| crystal | symmetry | case | method | mean radial displacement of the defect's first coordination shell (positive outward) [Å] | largest atomic shift in the host crystal [Å] |
|---|---|---|---|---|---|
| cubic Si₅C₃ | #215 | neutral vacant Si site (Va_{Si}) (next to 4 Si), periodic cell with 32 atoms | DFT (r2SCAN) | -0.115 | 0.115 |